DFT results

CBr4N2S3 in Pna21 by HSE06+D3(BJ) (remark: doubtful) => hole mass (harmonic mean over directions) 2.741 m_e
ordered Cd0.8Mg0.2S in I-4m2 by TASK => hole mass (harmonic mean over directions) 0.558 m_e
ZnN6 in C2, at 6 GPa by DFT (PBEsol) (remark: doubtful) => hole mass (harmonic mean over directions) 2.898 m_e
Na5H4F in R-3m, +1% biaxial strain parallel to (0001), zero out-of-plane strain by DFT (PBEsol) => hole mass (harmonic mean over directions) 2.135 m_e, energy relative to the unstrained cell 0.402 meV/atom, mean in-plane stress, positive in tension 0.685 GPa
ZnBr2 in I-42d by GAM => hole mass (harmonic mean over directions) 1.044 m_e
Na2SiMoN4 in I-4 by vdW-DF-C09 => hole mass (harmonic mean over directions) 1.552 m_e
Sr2CuAuO4 in C2/m by DFT-LDA (remark: doubtful) => hole mass (harmonic mean over directions) 1.685 m_e
Zn3STe2 in P3m1, -0.5% uniaxial strain along [1-100] by PBEsol+D3 => hole mass (harmonic mean over directions) 0.259 m_e
Cs4TaNb3N8 in P-4 by TASK => hole mass (harmonic mean over directions) 0.705 m_e, median energy of the optical transitions 5.788 eV
KPH in P1, -1.5% strain applied along the [100] axis by HSE06 hybrid DFT (remark: doubtful) => hole mass (harmonic mean over directions) 1.608 m_e
K2TiBr6 in I4/m by DFT-LDA => hole mass (harmonic mean over directions) 0.692 m_e
Pb2Hf2ZrO8 in C2/m, under 20 GPa pressure by WC => hole mass (harmonic mean over directions) 0.740 m_e